Calculated properties

1. (110)-oriented RhSr₂ surface in #225, 10.2 Å thin film: SCAN+rVV10 DOS near E_F (about ±0.2 eV) 0.867 states/eV per atom
2. RhFe₂Zr₃ in #123: vdW-DF-cx DOS near E_F (about ±0.2 eV) 0.639 states/eV per atom, spin polarization around the Fermi energy 44.58 %, maximum local spin moment 0.834 μB
3. (010)-oriented In₄AuPdSr₂ surface in #38, 9.1 Å thin film: r2SCAN+SOC (remark: doubtful) DOS near E_F (about ±0.2 eV) 0.563 states/eV per atom
4. (110)-oriented XA-type AlFeMn₂ surface, 6.0 Å thin film: DFT (r2SCAN) DOS near E_F (about ±0.2 eV) 0.736 states/eV per atom, spin polarization around the Fermi energy -34.45 %, maximum local spin moment 3.984 μB
5. (101̄1)-oriented Y₂La₃ surface in #166, 9.3 Å thin film: hybrid DFT (HSE06) DOS near E_F (about ±0.2 eV) 1.292 states/eV per atom
6. CuCeOS in #129: optB86b-vdW DOS near E_F (about ±0.2 eV) 1.454 states/eV per atom, spin polarization around the Fermi energy 95.76 %, maximum local spin moment 0.873 μB
7. (101̄1)-oriented Cu₂NiCo₂ surface in #166, 8.5 Å thin film: vdW-DF2 DOS near E_F (about ±0.2 eV) 1.035 states/eV per atom, spin polarization around the Fermi energy -69.93 %, maximum local spin moment 1.863 μB
8. LaRuZn in P-62m, (10-10) surface, 6.0 Å film: DFT (PBEsol) DOS near E_F (about ±0.2 eV) 0.536 states/eV per atom
9. (100)-oriented Ti₂HfC surface in #65, 11.4 Å thin film: mBEEF DOS near E_F (about ±0.2 eV) 0.949 states/eV per atom
10. (010)-oriented MoW₂ surface in #63, 13.3 Å thin film: DFT (LDA) DOS near E_F (about ±0.2 eV) 0.656 states/eV per atom
11. (112̄0)-oriented Ni₂Y₂Se surface in #166, 7.8 Å thin film: HISS DOS near E_F (about ±0.2 eV) 0.356 states/eV per atom, spin polarization around the Fermi energy 19.99 %, maximum local spin moment 0.837 μB
12. Cs₂Po₅ in #12: vdW-DF-C09 DOS near E_F (about ±0.2 eV) 0.125 states/eV per atom
13. Fe₈N, (101) film, about 8 Å thick, with cobalt in place of the outermost iron: hybrid DFT (HSE06) DOS near E_F (about ±0.2 eV) 0.258 states/eV per atom, spin polarization around the Fermi energy -32.07 %, maximum local spin moment 3.226 μB
14. (110)-oriented ZnAgGd₂ surface in #123, 10.1 Å thin film: DFT (PBEsol) DOS near E_F (about ±0.2 eV) 1.342 states/eV per atom, spin polarization around the Fermi energy -12.39 %, maximum local spin moment 7.090 μB
15. (110)-oriented AgW₆ surface in #12, 8.1 Å thin film: DFT (PBEsol) DOS near E_F (about ±0.2 eV) 0.853 states/eV per atom
16. (110)-oriented InAu₂Er surface in #225, 4.9 Å thin film: EV93 DOS near E_F (about ±0.2 eV) 1.280 states/eV per atom, spin polarization around the Fermi energy -69.35 %, maximum local spin moment 2.393 μB